Calculations on tetragonal Pd2CuAl (#123) with DFT-r2SCAN yield a Bader volume averaged over Pd sites of 18.5 Å3, a Bader volume averaged over Cu sites of 11.4 Å3 and a Bader volume averaged over Al sites of 5.9 Å3.
With DFT-r2SCAN, we obtain for hexagonal Hf3Ti3Sn (#176) a Bader volume averaged over Hf sites of 22.7 Å3, a Bader volume averaged over Ti sites of 14.8 Å3 and a Bader volume averaged over Sn sites of 27.2 Å3.
With r2SCAN+rVV10, we obtain for orthorhombic PbOs2O2Cl6 (#71) a Bader volume averaged over Pb sites of 22.0 Å3, a Bader volume averaged over Os sites of 13.2 Å3, a Bader volume averaged over O sites of 12.4 Å3 and a Bader volume averaged over Cl sites of 24.8 Å3.
Calculations on monoclinic K2Ni2Mo3O12 (#14) with r2SCAN+U yield a Bader volume averaged over K sites of 20.3 Å3, a Bader volume averaged over Ni sites of 8.8 Å3, a Bader volume averaged over Mo sites of 10.6 Å3 and a Bader volume averaged over O sites of 16.1 Å3.